First-principles data

ScCsSe2O8 in P-3m1, on the lattice of ScTlSe2O8
functional: DFT (r2SCAN)
average distance from each atom to its closest neighbor: 1.795 Å
average of the 12 shortest interatomic distances from the Cs site: 3.176 Å

CdCu₂GeSe₄ in I-4, on the lattice of Cu2ZnGeSe4
functional: hybrid DFT (HSE06)
average distance from each atom to its closest neighbor: 2.397 Å
average of the 4 shortest interatomic distances from the Cd site: 2.589 Å

BrPdS in C2/m, +3% biaxial strain in the (001) plane, other dimensions held
functional: r²SCAN+rVV10
average distance from each atom to its closest neighbor: 2.304 Å
minimum distance from Br to its nearest neighbors: 2.512 Å
longest center-to-vertex distance in the Br coordination polyhedron: 2.512 Å

NiPt₂Si₃ in R3m, -3% biaxial strain in the (11-20) plane, other dimensions held
functional: DFT (r2SCAN)
average distance from each atom to its closest neighbor: 2.336 Å
minimum distance from Pt to its nearest neighbors: 2.306 Å
longest center-to-vertex distance in the Pt coordination polyhedron: 2.616 Å

Au5Cd4 in I4/mmm, on the lattice of Au5Ag4
functional: DFT (r2SCAN)
average distance from each atom to its closest neighbor: 2.868 Å
average of the 12 shortest interatomic distances from the Cd site: 2.924 Å

AuCuOS in R3m, on the lattice of LaCuSO
functional: DFT-PBEsol
average distance from each atom to its closest neighbor: 2.109 Å
average of the 3 shortest interatomic distances from the Au site: 2.563 Å

CdHfN₂ in I4₁/amd, on the lattice of ZnHfN2
functional: DFT (r2SCAN)
average distance from each atom to its closest neighbor: 2.148 Å
average of the 4 shortest interatomic distances from the Cd site: 2.186 Å

Sb5B2P5As2 in Imm2, on the lattice of In5B2P5As2
functional: DFT (r2SCAN)
average distance from each atom to its closest neighbor: 2.370 Å
average of the 4 shortest interatomic distances from the Sb site: 2.615 Å